Simulation summary

According to DFT (PBEsol), Tl2Eu [P63/mmc, no. 194] has a total magnetic moment per atom of 2.3 μ_B/atom.
At the DFT (PBE) level, B2NSb [P3m1, no. 156] ((0001) biaxial strain, ε = +2%) shows a total density of states (TDOS) at E_F of 0.233 states/eV per atom, a ΔE vs. the undeformed cell of 7.057 meV per atom and an average of the two in-plane principal stresses (tension taken as positive) of 4.674 GPa.